Computed values

orthorhombic Fe₃Ni₂Pd₃ in Cmmm | LAK (remark: doubtful: it includes the strain energy of another functional's geometry) | ΔE_mix vs. Cmmm Fe₃Pd₅ and Cmmm Fe₃Ni₅: 32.32 meV per atom